Simulation summary

Within DD-RSH-CAM, Ge-site Ga in FeSi-type RuGe is found to have an ε(0/-1) − E<sub>v</sub> of 0.00 eV and an E<sub>c</sub> − ε(0/-1) of 0.35 eV. Within r²SCAN, Zr on In's site next to a vacancy of O in bixbyite In2O3 (space group Ia-3) is found to have an ε(+3/+2) − E<sub>v</sub> of 1.47 eV and an ε(+2/+1) − E<sub>v</sub> of 1.59 eV. Al on Mg's site in high-temperature clinoenstatite (MgSiO3) (space group C2/c) (site 4e at 0 0.1 0.25) was studied in r2SCAN with HSE06 band edges, where its ε(+1/-1) − E<sub>v</sub> equals 5.75 eV and its E<sub>c</sub> − ε(+1/-1) equals 0.83 eV. Within DD-RSH-CAM, Se-site F in SrCuSbOSe<sub>2</sub> (space group P2<sub>1</sub>/m, no. 11) (2e site (0.58, 0.25, 0.71)) is found to have an ε(+1/-1) − E<sub>v</sub> of 1.23 eV, an E<sub>c</sub> − ε(+1/-1) of 0.88 eV, an E<sub>c</sub> − ε(-1/-2) of 0.32 eV, an ε(-2/-3) − E<sub>v</sub> of 1.86 eV and an E<sub>c</sub> − ε(-2/-3) of 0.25 eV. Within HSE06, Mg-site Li in SrMgB<sub>2</sub>O<sub>5</sub> (space group P2<sub>1</sub>/c, no. 14) (remark: further charges may be stable) is found to have an ε(0/-1) − E<sub>v</sub> of 0.94 eV and an E<sub>c</sub> − ε(0/-1) of 5.68 eV. A native As interstitial in quartz-type GaAsO<sub>4</sub> was studied in DD-RSH-CAM (remark: further charges may be stable), where its ε(+3/+2) − E<sub>v</sub> equals 4.90 eV, its E<sub>c</sub> − ε(+3/+2) equals 3.05 eV, its ε(+2/+1) − E<sub>v</sub> equals 5.13 eV, its E<sub>c</sub> − ε(+2/+1) equals 2.82 eV, its ε(+1/0) − E<sub>v</sub> equals 7.79 eV and its E<sub>c</sub> − ε(+1/0) equals 0.16 eV. Within HSE06, S-site N in Li<sub>4</sub>P<sub>2</sub>S<sub>6</sub> (space group P-3m1, no. 164) (6i position, fractional coordinates 0.44, 0.56, 0.75) is found to have an ε(+1/0) − E<sub>v</sub> of 0.36 eV, an E<sub>c</sub> − ε(+1/0) of 3.36 eV, an ε(0/-1) − E<sub>v</sub> of 0.58 eV and an E<sub>c</sub> − ε(0/-1) of 3.14 eV. A Ga vacancy defect next to Ga-site Fe in wurtzite GaN (space group P6<sub>3</sub>mc, no. 186) was studied in r²SCAN, where its ε(+1/0) − E<sub>v</sub> equals 0.15 eV, its ε(0/-1) − E<sub>v</sub> equals 0.97 eV, its ε(-1/-2) − E<sub>v</sub> equals 1.39 eV and its ε(-2/-3) − E<sub>v</sub> equals 1.88 eV. Si-site P in Cu<sub>2</sub>HgSiTe<sub>2</sub>Se<sub>2</sub> (space group C2, no. 5) was studied in r2SCAN+rVV10 with HSE06 band edges, where its ε(+1/0) − E<sub>v</sub> equals 0.71 eV and its E<sub>c</sub> − ε(+1/0) equals 0.12 eV. An O substitutional in fibrous red phosphorus (P) (2i position, fractional coordinates 0.04, 0.1, 0.35) was studied in HSE06, where its ε(+1/0) − E<sub>v</sub> equals 0.30 eV, its E<sub>c</sub> − ε(+1/0) equals 2.05 eV, its ε(0/-1) − E<sub>v</sub> equals 1.54 eV and its E<sub>c</sub> − ε(0/-1) equals 0.81 eV. Within r2SCAN+rVV10 with HSE06 band edges, Cr on Mg's site in MgCdZn2Se4 (space group I-42m) is found to have an ε(+2/+1) − E<sub>v</sub> of 0.08 eV, an E<sub>c</sub> − ε(+2/+1) of 2.35 eV, an ε(+1/0) − E<sub>v</sub> of 1.00 eV, an E<sub>c</sub> − ε(+1/0) of 1.44 eV, an ε(0/-1) − E<sub>v</sub> of 2.27 eV and an E<sub>c</sub> − ε(0/-1) of 0.16 eV. Within HSE06, Nb-site Ti in LuNbO<sub>4</sub> (space group P2/c, no. 13) is found to have an ε(+1/-1) − E<sub>v</sub> of 1.07 eV and an E<sub>c</sub> − ε(+1/-1) of 3.90 eV. Within DD-RSH-CAM, an O vacancy defect in La<sub>2</sub>Zr<sub>2</sub>O<sub>7</sub> pyrochlore (Wyck. 48f, x/a = 0.42, y/b = 0.12, z/c = 0.12) (remark: further charges may be stable) is found to have an ε(+2/+1) − E<sub>v</sub> of 4.52 eV, an E<sub>c</sub> − ε(+2/+1) of 2.20 eV, an ε(+1/0) − E<sub>v</sub> of 5.23 eV, an E<sub>c</sub> − ε(+1/0) of 1.50 eV, an ε(0/-1) − E<sub>v</sub> of 5.54 eV and an E<sub>c</sub> − ε(0/-1) of 1.18 eV. Bi on the In site in BiIn<sub>3</sub>S<sub>4</sub> (space group Cc, no. 9) (at (0.03, 0.39, 0.78), Wyckoff 4a) was studied in r2SCAN+rVV10 with HSE06 band edges (remark: further charges may be stable; From another starting structure this defect rearranged the whole cell, so a lower form exists, its energies are upper limits, and its levels may be wrong), where its ε(+2/0) − E<sub>v</sub> equals 0.78 eV and its E<sub>c</sub> − ε(+2/0) equals 0.42 eV. In-site Sn in Cu<sub>2</sub>InAlTe<sub>4</sub> (space group I-4, no. 82) was studied in HSE06, where its ε(+1/0) − E<sub>v</sub> equals 0.82 eV, its E<sub>c</sub> − ε(+1/0) equals 0.73 eV, its ε(0/-1) − E<sub>v</sub> equals 1.15 eV and its E<sub>c</sub> − ε(0/-1) equals 0.40 eV. Within r²SCAN, a Bi substitutional next to a Bi substitutional in diamond-cubic Ge is found to have an ε(+2/0) − E<sub>v</sub> of 0.28 eV.